First-principles data

According to HSE06 hybrid DFT, a (1 0 1)-oriented Ta2La3N6 surface (I4/mmm, no. 139) (4.0 Å thick film) (remark: doubtful: it includes the strain energy of another functional's geometry) has a γ_surf of 1.25 J/m2.

According to PET-MAD-S 1.6 (machine-learned potential), a (1 1 0)-oriented Cs2SiH6 surface (Fm-3m, no. 225) (5.9 Å thick film) has a γ_surf of 0.17 J/m2.

According to MACE-MPA-0 (machine-learned potential), the (100) surface of NbNiSi (P4/nmm) (8.8 Å film) has a γ_surf of 2.54 J/m2.

At the HISS level, a (11-20)-oriented ordered In0.5Al0.5As0.5Sb0.5 surface (R3m, no. 160) (4.3 Å thick film) (remark: doubtful: it includes the strain energy of another functional's geometry) shows a γ_surf of 0.47 J/m2.

According to WC, the (010) surface of CoCu3 (C2/m) (4.9 Å film) (remark: doubtful: it includes the strain energy of another functional's geometry) has a γ_surf of 2.53 J/m2.

At the GAM level, a (0 1 0)-oriented Au4Pd3Y surface (Immm, no. 71) (10.3 Å thick film) (remark: doubtful: it includes the strain energy of another functional's geometry) shows a γ_surf of 0.97 J/m2.

At the r2SCAN meta-GGA level, the (100) surface of Cu2ZnAl2 (Pmmn) (8.1 Å film) shows a γ_surf of 1.39 J/m2.

According to HSE06 hybrid DFT, a (0 0 1)-oriented low-temperature orthorhombic sodium cyanide surface (Pmmn, no. 59) (9.7 Å thick film) has a γ_surf of 0.44 J/m2.

At the r2SCAN+SOC level, a (0 0 1)-oriented Ga2InPd8 surface (Immm, no. 71) (18.2 Å thick film) (remark: doubtful: it includes the strain energy of another functional's geometry) shows a γ_surf of 1.52 J/m2.

At the vdW-DF2 level, a (10-10)-oriented IrTiP surface (P-62m, no. 189) (10.7 Å thick film) (remark: doubtful: it includes the strain energy of another functional's geometry) shows a γ_surf of 1.58 J/m2.

According to r2SCAN meta-GGA, a (11-20)-oriented BiSc2Se surface (R3m, no. 160) (5.8 Å thick film) has a γ_surf of 0.84 J/m2.

According to r2SCAN+D3(BJ)-ATM, a (0 0 1)-oriented CuCaO2 surface (Cmcm, no. 63) (3.8 Å thick film) (remark: doubtful: it includes the strain energy of another functional's geometry) has a γ_surf of 1.28 J/m2.

According to HSE06 hybrid DFT, the (100) surface of UO3 (P212121) (13.0 Å film) has a γ_surf of 0.56 J/m2.

According to rev-vdW-DF2, a (0 0 1)-oriented pyrite lithium superoxide surface (12.0 Å thick film) (remark: doubtful: it includes the strain energy of another functional's geometry) has a γ_surf of -0.13 J/m2.

According to r2SCAN meta-GGA, the (001) surface of Y2PbTe4 (C2/m) (13.6 Å film) (remark: doubtful: it includes the strain energy of another functional's geometry) has a γ_surf of 0.70 J/m2.

At the PET-OMat-S (machine-learned potential) level, the (10-10) surface of Sc3RuRh2Ga3 (P-62m) (12.6 Å film) shows a γ_surf of 1.49 J/m2.

According to r2SCAN+rVV10, a (1 0 1)-oriented RhCaSb2 surface (P4/nmm, no. 129) (7.9 Å thick film) (remark: doubtful: it includes the strain energy of another functional's geometry) has a γ_surf of 0.73 J/m2.

According to HSE06 hybrid DFT, the (110) surface of NbCoCuIn (F-43m) (6.5 Å film) (remark: doubtful: it includes the strain energy of another functional's geometry) has a γ_surf of 1.88 J/m2.

According to HSE06 hybrid DFT, a (0001)-oriented Mg3Ca surface (P63/mmc, no. 194) (10.6 Å thick film) (remark: doubtful: it includes the strain energy of another functional's geometry) has a γ_surf of 0.59 J/m2.

At the r2SCAN meta-GGA level, a (10-11)-oriented InPd6La2 surface (P-3m1, no. 164) (3.9 Å thick film) shows a γ_surf of 1.14 J/m2.

At the SevenNet-l3i5 (machine-learned potential) level, a (11-20)-oriented CsClF6 surface (R-3, no. 148) (15.8 Å thick film) shows a γ_surf of 0.01 J/m2.

At the WC level, a (1 1 0)-oriented AlPd2Zr2Sb surface (I-42d, no. 122) (6.6 Å thick film) (remark: doubtful: it includes the strain energy of another functional's geometry) shows a γ_surf of 1.88 J/m2.

At the DFT (PBEsol) level, a (10-10)-oriented Ti6N2O surface (P-31m, no. 162) (8.9 Å thick film) shows a γ_surf of 2.84 J/m2.

At the r2SCAN+rVV10 level, a (1 0 0)-oriented ordered Ga0.2Al0.8As0.8Sb0.2 surface (I-4m2, no. 119) (4.1 Å thick film) (remark: doubtful: it includes the strain energy of another functional's geometry) shows a γ_surf of 0.72 J/m2.

At the HISS level, the (010) surface of CdHg2Zn2Se5 (Imm2) (4.2 Å film) (remark: doubtful: it includes the strain energy of another functional's geometry) shows a γ_surf of 0.23 J/m2.

At the EAM (force field) level, a (0 1 0)-oriented Mo3Ti4 surface (Cm, no. 8) (4.7 Å thick film) shows a γ_surf of 1.92 J/m2.

According to r2SCAN meta-GGA, a (1 0 0)-oriented CuAu5 surface (Cmmm, no. 65) (9.8 Å thick film) has a γ_surf of 1.16 J/m2.

At the PBEsol+D3 level, a (0 1 0)-oriented BaHOBr surface (Pnma, no. 62) (4.3 Å thick film) (remark: doubtful: it includes the strain energy of another functional's geometry) shows a γ_surf of 0.45 J/m2.

According to SevenNet-0 (machine-learned potential), the (10-11) surface of AlB2-type ScB2 (P6/mmm) (4.3 Å film) has a γ_surf of 1.92 J/m2.

At the HSE06 hybrid DFT level, a (11-20)-oriented ordered Ba0.5Ca0.5Ni2Ge surface (P-6m2, no. 187) (10.2 Å thick film) (remark: doubtful: it includes the strain energy of another functional's geometry) shows a γ_surf of 1.12 J/m2.

According to CHGNet 0.3.0 (machine-learned potential), the (110) surface of MnGaB (Cmmm) (11.1 Å film) has a γ_surf of 1.24 J/m2.

According to DFT (PBEsol), a (0 1 0)-oriented SnTa5 surface (Cmmm, no. 65) (20.5 Å thick film) has a γ_surf of 3.17 J/m2.